Calculated properties

* Ba4Co2AuZn in P-6m2: r2SCAN volume 37 Å³/atom
* MgTiF6 in P-31c: SevenNet-0 (machine-learned potential) formation energy -3.4 eV/atom
* Y<sub>8</sub>Te<sub>3</sub> in R-3m, rhombohedral: SevenNet-0 (machine-learned potential) elastic constant C44 16.76 GPa, Poisson's ratio (Hill average) 0.349, longitudinal speed of sound in a polycrystal 3.704 km/s, transverse speed of sound in a polycrystal 1.784 km/s, elastic Debye temperature 188.2 K
* KGaTe2 in Cccm: PET-MAD-S 1.6 (machine-learned potential) lowest optical phonon at the zone centre (negative if imaginary) 35.61 cm⁻¹
* monoclinic Na<sub>2</sub>Co<sub>2</sub>TeO<sub>6</sub>: PBEsol magnetic moment 0.5 μB/atom
* PtZr<sub>3</sub>Se<sub>6</sub>Te<sub>2</sub> in P3m1, trigonal, at a pressure of 4.5 GPa: r²SCAN+rVV10 volume 23 Å³/atom
* gamma-MgH2 in Pbcn, -1.6% uniaxial strain along [010]: r2SCAN hole mass (harmonic mean over directions) 1.114 m_e, energy relative to the unstrained cell 0.728 meV/atom, uniaxial stress, positive in tension -1.314 GPa
* MnCoBi3 in Cmmm, +5.4% shear strain between [001] and [010]: r2SCAN density of states within about 0.2 eV of the Fermi level 0.488 states/eV per atom, spin polarisation near the Fermi level -6.85 %, largest spin moment on one atom 3.978 μB
* Co<sub>3</sub>AsO<sub>8</sub> in R-3m, rhombohedral: r2SCAN volume 10 Å³/atom
* HfZr<sub>4</sub>CN<sub>4</sub> in R3m, rhombohedral: MACE-MPA-0 (machine-learned potential) shear modulus (Hill average) 148.4 GPa, Young's modulus (Hill average) 374.1 GPa, elastic constant C11 452.1 GPa, elastic constant C12 159.1 GPa, elastic constant C13 172.4 GPa, elastic constant C33 428.8 GPa
* Eu<sub>4</sub>Sb<sub>2</sub>O in I4/mmm, tetragonal: r2SCAN magnetic moment 4.0 μB/atom
* GaBrF in P-1, triclinic: HSE06+D3(BJ) calculated smallest direct gap 3.740 eV